Calculations on Rb₂AgRhH₆ (space group P3̄m1) ((0001) in-plane biaxial strain of -1.5%) with DFT-LDA yield a calculated VBM–CBM gap of 2.06 eV.

Calculations on NbMo₂Si₆ (space group C222) ((001) in-plane biaxial strain of -1%) with GGA-PBEsol yield a lowest zone-centre optic mode frequency (negative when imaginary) of 178.0 1/cm.

Calculations on RbNaAg2Se2 (space group P-3m1) with HSE yield a cell volume per atom of 26.0 Å³/atom.

Calculations on InGa3PSb3 (space group R3m) with DFT-LDA yield a D(E) averaged from about 0.4 eV below to about 0.4 eV above EF of 0.061 states/eV per atom.

With rSCAN, we obtain for YTa₂Si₂C (space group P4/mmm) an enthalpy of formation of -0.62 eV per atom.

With GGA-PBEsol, we obtain for GaAlBAs₃ (space group P3m1) ((0001) in-plane biaxial strain of -3%) a cell volume per atom of 18.7 Å³/atom.

With r²SCAN, we obtain for LiScIrAs (space group F4̄3m) a cell volume per atom of 14.9 Å³/atom.

Calculations on Ir2CoNiCu2Al6 (space group I4mm) with SevenNet-l3i5 (machine-learned potential) yield a highest Γ-point phonon frequency of the simulation cell of 377.3 1/cm and an E_mix (ref. IrCoCuAl₃ and IrNiCuAl₃, both P4mm) of -2.810 meV/atom.

Calculations on PtNi2Si4 (space group R-3m) (at 9 GPa) with GGA-PBEsol yield a cell volume per atom of 12.9 Å³/atom.

Calculations on Co3Al (space group Fm-3m) with HSE yield a magnetic moment per atom of 1.34 μB per atom.

Calculations on V2MoCr (space group Fm-3m) (+1.5% uniaxial strain along [110]) with HISS (remark: without LO-TO splitting) yield a highest optical phonon frequency at Γ of 349 1/cm.

With WC, we obtain for fluorite-type iron disilicide ((001) in-plane biaxial strain of +3.6%) a D(E) averaged from about 0.2 eV below to about 0.2 eV above EF of 0.857 states/eV per atom, an average band velocity magnitude at EF of 4.075 10⁵ m/s, a ΔE vs. the undeformed cell of 14.21 meV/atom and an average in-plane normal stress (+ tensile, − compressive) of 5.977 GPa.

With GGA-PBEsol, we obtain for NiSc₂O (space group R3m) an enthalpy of formation of -1.57 eV per atom.

Calculations on Ga₄NP₂Sb (space group P3m1) (uniaxial [11̄00] strain of +1%) with HISS yield a calculated VBM–CBM gap of 0.00 eV.

With r2SCAN+SOC, we obtain for Mg₃Cd₃S₄Te₂ (space group P3m1) a calculated VBM–CBM gap of 0.68 eV.

Calculations on Ba₃CoO₆ (space group C2/m) (with the lattice vectors of Ba₃IrO₆) with optB86b-vdW yield a D(E) averaged from about 0.2 eV below to about 0.2 eV above EF of 0.746 states/eV per atom, a spin polarisation of the electronic states near the Fermi level of -97.03 % and a maximum site-projected spin moment of 1.490 Bohr magnetons.